Simulation summary

When a Ga atom (neighbours O at 1.79, 1.82, 1.82 and 1.92 Å; nearest metal Zn at 2.94 Å; 2.55 Å from the defect) at interstitial H (charge +1; as a hydroxyl; nearest metals Ga at 2.6 Å, In at 2.8 Å, Ga at 2.9 Å, Zn at 3.0 Å and Zn at 3.4 Å) in amorphous InGaZnO4 of low density (4.75 g/cm³) is calculated with LAK ΔSCF on r2SCAN geometries (remark: not checked against measurements; a learned potential made the glass; without the cell's charged background, about 0.2 eV higher per unit of positive charge), the Ga 2p BE shift vs. mean Ga BE of the defect-free film is 0.55 eV. We ran LAK ΔSCF on r2SCAN geometries on a Ga atom (neighbours O at 1.86, 1.89, 1.89, 1.97 and 2.04 Å; nearest metal Ga at 2.93 Å; 2.09 Å from the defect) at an O vacancy (charge +2; the missing O was bonded to 3 Ga; nearest metals Ga at 2.1 Å, Ga at 2.1 Å, Ga at 2.3 Å, Ga at 2.7 Å and Ga at 3.1 Å) in amorphous form of Ga2O3 (remark: not checked against measurements; a learned potential made the glass; without the cell's charged background, about 0.2 eV higher per unit of positive charge) and found that its Ga 2p BE shift vs. mean Ga BE of the defect-free film is 0.26 eV.